| Compound | Symmetry | Case | lab value | Functional | Remark | Result |
|---|---|---|---|---|---|---|
| tungsten trioxide (WO<sub>3</sub>) | P-42<sub>1</sub>m | (100) plane strained biaxially by -1.5% | - | r²SCAN | - | lowest optical-branch frequency at the BZ center (negative for an imaginary mode) 59.70 cm-1 |
| SiGe | Fmmm | pressurized to 1 GPa | - | Tersoff (force field) | doubtful: it relaxed to a cell whose proportions differ from the given one's by over 8% | volume per atom 22.3 Å3/atom |
| C15 HfCr<sub>2</sub> | - | - | - | LDA | without LO-TO splitting | maximum zone-center phonon frequency (no LO-TO splitting) 383 cm-1 |
| Hf<sub>6</sub>CuAg<sub>5</sub> | Cmm2 | - | - | r²SCAN | - | volume per atom 18.9 Å3/atom |
| BaCd<sub>3</sub>O<sub>4</sub> | Cmmm | - | - | MACE-MPA-0 (machine-learned potential) | - | volume per atom 19.2 Å3/atom |
| Ba<sub>3</sub>CaS<sub>4</sub> | P4/mmm | in the Ba<sub>3</sub>CaSe<sub>4</sub> lattice | - | HSE06 | - | calculated minimum direct band gap 3.232 eV |
| Rb<sub>2</sub>SeBr<sub>4</sub> | I4/mmm | (110) plane strained biaxially by +2% | - | BLYP | - | volume per atom 45.4 Å3/atom |
| rhombohedral barium titanate | - | under uniaxial strain of +2.25% in the [11-20] direction, other dimensions fixed | unstrained BaTiO3 (P4mm): band gap = 3.25 eV | HSE06 | - | calculated E<sub>g</sub> 4.00 eV |
| PtAlPb | F-43m | - | - | r²SCAN | - | average DOS within approximately ±0.2 eV of the Fermi level 0.309 states/eV per atom; avg. Fermi velocity v<sub>F</sub> 10.36 10⁵ m/s |
| β-cobalt aluminide | - | - | - | r²SCAN | without LO-TO splitting | maximum zone-center phonon frequency (no LO-TO splitting) 348 cm-1 |
| Ga<sub>5</sub>P<sub>4</sub>Sb | R3m | - | - | PBEsol | - | formation energy from the elements -0.30 eV atom⁻¹ |
| CuScSn | P6<sub>3</sub>mc | - | - | PBEsol | without LO-TO splitting | maximum zone-center phonon frequency (no LO-TO splitting) 253 cm-1 |
| CsH<sub>2</sub>I | Pmmn | (001) plane strained biaxially by +2.4% | - | r²SCAN | without LO-TO splitting | maximum zone-center phonon frequency (no LO-TO splitting) 4341 cm-1 |
| silver antimonate (AgSbO<sub>3</sub>) | C2/m | - | - | PBEsol | - | G<sub>H</sub> 24.92 GPa; E<sub>Hill</sub> 68.72 GPa; isotropic Poisson ratio (VRH) 0.379; isotropic aggregate V<sub>P</sub> 4.406 km s⁻¹; polycrystalline transverse sound velocity 1.947 km s⁻¹; Debye temperature Θ<sub>D</sub> from the average sound velocity 271.3 K |
| Si<sub>3</sub>P<sub>4</sub> | Fd-3m | - | - | MACE-MPA-0 (machine-learned potential) | - | volume per atom 17.3 Å3/atom |
| H4NF | P63mc | at 9 GPa | - | LDA | - | calculated minimum direct band gap 6.123 eV |